DFT results

We ran PBEsol on HSE06 geometries on C$_{Si}$-S$_{Si}$ in Si (charge +1, spin 1/2, about C3v symmetry, nucleus: Si with 4 Si at 2.35 to 2.36 Å, 4.01 Å from the atom with the most spin, mean of 3 alike) (remark: sensitive to the k-mesh; the isotropic part lacks core polarization) and found that its Fermi-contact hyperfine coupling a for silicon-29 is 1.77 MHz and its ²⁹Si dipolar hyperfine coupling T (A∥ = a$_{iso}$ + 2T) is -0.89 MHz.
We ran DFT-HSE06 on a Ta$_{i}$ center in beta-Si$_3$N$_4$ (P6$_3$/m) (charge 0, spin 1/2, about S6 symmetry, nucleus: Si with 4 N at 1.73 to 1.74 Å, 5.76 Å from the atom with the most spin, mean of 6 alike) (remark: the isotropic part lacks core polarization) and found that its Fermi-contact hyperfine coupling a for silicon-29 is 0.60 MHz and its ²⁹Si dipolar hyperfine coupling T (A∥ = a$_{iso}$ + 2T) is -0.09 MHz.
When V$_{Si}$-H$_{i}$ in 3C-SiC (F-43m) (3C polytype, charge -1, spin 1, about C3v symmetry, nucleus: Si with 4 C at 1.83 to 1.91 Å, 1.83 Å from the atom with the most spin, mean of 6 alike) is calculated with r²SCAN on HSE06 geometries (remark: the isotropic part lacks core polarization), the Fermi-contact hyperfine coupling a for silicon-29 is 10.7 MHz and the ²⁹Si dipolar hyperfine coupling T (A∥ = a$_{iso}$ + 2T) is -0.43 MHz.